Crystal	System	measured	Functional	Remark	Result
BCl* + H* → HCl* + B* on Rh(211)	-	-	RPBE//rev-vdW-DF2	freeing the products takes more than this barrier; probably too high; only an estimate, as no saddle converged; a reactant or product has no intact minimum	E_act vs. separately adsorbed reactants 1.10 eV
fully strained (unrelaxed in-plane) epitaxial Ir layer on Rh(100)	-	-	RPBE	the same calculation in r2SCAN+rVV10 missed its lab check on wetting	energy cost per film atom of growing monolayer 1 from strain-free bulk metal (negative when wetting is favoured) 0.24 eV; energy per atom to add ML 2, referenced to strain-free bulk metal -0.02 eV; energy per atom to add ML 3, referenced to strain-free bulk metal 0.01 eV; γ(1 ML/substrate) − γ(bare substrate), with μ_metal = E_bulk 0.51 J/m^2; adsorption energy per atom of the first monolayer, free-atom reference (positive = exothermic) 6.29 eV; energy per film atom to move the first monolayer from on top of the substrate to just below its top layer -0.31 eV
atomistic model 2 of SiO2 on the basal planes of 4H-SiC	Si atom (bonded to 4 C at 1.83 to 2.01 Å; 0.8 Å into the 4H-SiC from the interface at the Si face (0001) of 4H-SiC) in a stack	-	r2SCAN ΔSCF on HSE06 geometries	atoms' shifts narrowly missed their lab check; one small model of the interface; the frozen core made Si's shifts 12% too large in test molecules	ΔEB(Si 2p) referenced to the average line position inside the 4H-SiC layer -0.01 eV
GaP	point defect Si_P	GaP (F-43m): defect level above the valence band 0.203 eV (for Si, acceptor, P site, optical or Hall); GaP (zincblende, F-43m): defect level above the valence band 0.21 eV (for Si, acceptor, P site)	DFT-HSE06	not checked against measurements	(0/-) level relative to the valence band maximum 0.33 eV; (0/-) level's depth below the conduction band minimum 1.93 eV
fully OH-covered Si-face 4H-SiC(0001) surface (one OH on each surface Si)	gain peak (mostly the O-H stretch of weakly hydrogen-bonded OH bonded to Si) in the infrared difference spectrum (after less before, reacting groups only, field normal to the surface, 20 cm-1 line width) of the step O-H* + SiMe3(NMe2) → O-SiMe3* + HNMe2, 1.0 nm² cell	-	r2SCAN+rVV10	an idealized termination; the product may have lower forms	vibrational frequency in the harmonic approximation 3691 cm⁻¹
layered hexagonal AlN alloyed with Mg and Ta (25% and 12.5% of the cation sublattice, respectively), flat layers imposed	clamped to the wurtzite phase's (0001) plane at +3% biaxial strain, one quasi-random Al30Mg12Ta6N48 cell	-	HSE06 on r2SCAN+rVV10 geometries	not checked against measurements	anion-aligned VBM shift from the wurtzite film 0.35 eV; conduction-band minimum (CBM) position vs. that of the WZ film, with energies lined up at the anions -0.81 eV
antipolar orthorhombic (Pbca) ZrO2 doped with 6.25 cat.% Lu, charge-compensated by oxygen vacancies on 1.56% of the O sites	stress-free, one quasi-random Zr30Lu2O63 cell	-	HSE06 on r2SCAN+rVV10 geometries	not checked against measurements	HOMO energy relative to the polar Pca2_1 phase, anion-aligned -0.10 eV; E_CBM − E_CBM(polar Pca21 phase), aligned at the anions -0.03 eV
cubic In2O3	point defect Fe_In, on the In site with 6 O neighbours at a mean 2.19 Å, net spin 4 μB at charge +1 and 5 μB at charge 0	-	DFT-HSE06	the host also self-traps holes; such energies were too low in their lab check	vertical valence-band-to-defect transition energy, initial charge +1 1.82 eV
CH2C(O)CHCC(C)CC* + O* -> CHC(O)CHCC(C)CC* + OH* on Ru (10-11)	-	-	RPBE//rev-vdW-DF2	not checked against measurements	ΔrE for separately adsorbed species 0.56 eV
a-InGaZnO4 (low density, 4.75 g/cc)	Ga atom (bonded to 4 O; 3.44 Å from the defect) at interstitial H (charge +1; as a hydroxyl; nearest metals Zn at 2.4 Å, Zn at 2.4 Å, Ga at 2.7 Å, In at 2.9 Å and Zn at 3.4 Å)	-	DFT-r2SCAN	not checked against measurements; a learned potential made the glass; without the cell's charged background, about 0.2 eV higher per unit of positive charge; with the core hole its sign may differ	initial-state ΔBE(Ga 1s) vs. the Ga mean in the defect-free film 0.00 eV; initial-state contribution to the Ga 1s binding energy shift, referenced to the same atom with no defect present 0.12 eV
a shorted capacitor of wurtzite Al0.67Sc0.33N (0001) between Ta(110) electrodes	8 cation planes thick, ordered alloy with zigzag chains of the rarer cation, bcc Ta strained to fit the film, single domain	-	r2SCAN+rVV10	not checked against measurements	electrode ε2 (lower principal value, matched to film, tensile +) 2.8 %; max. principal electrode strain for lattice matching to the film (tensile > 0) 5.2 %
amorphous oxide with a metal composition of In:Ga:Zn = 3:2:1	O atom (neighbours Ga at 2.00 Å (which has 5 O), In at 2.06 Å (6 O), In at 2.11 Å (6 O), In at 2.20 Å (6 O)), defect-free, quenched sample 2	-	r2SCAN ΔSCF	not checked against measurements; a learned potential made the glass	O 1s core-level binding energy shift relative to the O average in the defect-free film 0.13 eV
amorphous oxide with a metal composition of In:Ga:Zn = 2:3:1	Ga atom (neighbours O at 1.84, 1.86 and 1.92 Å; nearest metal In at 2.90 Å; 1.9 Å from the defect) with the most spin in its sphere at an O vacancy holding one H (charge 0; as H on metal; the missing O was bonded to 1 In and 2 Ga; nearest metals In at 1.8 Å, Ga at 1.9 Å, Ga at 2.4 Å, Zn at 2.8 Å and In at 3.0 Å)	-	HSE06 on r2SCAN geometries	a learned potential made the glass; this form is never the stable one in HSE06	s-like net spin within the atom's PAW radius 0.083 electrons; p-orbital spin population in the atom's PAW sphere 0.085 electrons; d-orbital spin population in the atom's PAW sphere 0.009 electrons
a-In-Ga-O (cation ratio In:Ga = 3:1)	O atom (bonded to 3 In; 3.08 Å from the defect) at an O vacancy (charge +2; the missing O was bonded to 1 In and 2 Ga; nearest metals Ga at 2.0 Å, Ga at 2.1 Å, In at 2.2 Å, Ga at 3.2 Å and In at 3.2 Å)	-	LAK on r2SCAN geometries	such values missed their lab check; a learned potential made the glass	electric quadrupole coupling constant C_Q of the O-17 nucleus 3.56 MHz
(100)-oriented germanium (2x1 reconstruction, each dimer atom passivated by one hydrogen atom)	ordered monolayer of the alkene C13H26 (Ge-H* + R-CH=CH2 → Ge-CH2CH2R*, R = undecyl), 3.13 molecules per nm², 1 per cell	-	r2SCAN+rVV10 on rev-vdW-DF2 geometries	this kind of calculation missed its lab check; such changes were mostly too negative	work function change upon coating (vacuum level shift, no band bending) -0.58 eV
H-saturated Si(111) (one H bonded to each top Si atom) after 3.5 HF per nm² have been adsorbed	1.15 nm² cell	-	r2SCAN+rVV10	a rebuilt layer, which a real surface needn't reach	initial-state mean Bader charge of the surface silicon atoms that go on to bond 1 added H 0.34 e; ⟨q_Bader⟩ after modification, surface Si coordinated by 1 added H 1.04 e; mean d(Si–Si) of intact back bonds, pre-modification, surface Si receiving 1 added H 2.351 angstrom; mean d(Si–Si) of intact back bonds, post-modification, surface Si with 1 added H 2.344 angstrom